DFT results

We ran r2SCAN meta-GGA on tetragonal RuCo3Sc2Si4 (space group #115) and found that its density is 5.68 g/cm³, its energy above competing phases is 27 meV/atom, its cohesive energy is 5.45 eV/atom and its states at Fermi level is 0.42 per eV per atom.